Computed values

Compound & System & Functional & Remark & Nickel solute magnetic moment [μB] \\
\hline
fcc Rh Σ5(001) twist GB with Ni solute & substitutional solute on the Rh site, 1.38 atoms nm⁻² & LDA & the functionals differ on the solute's moment & 0.00 \\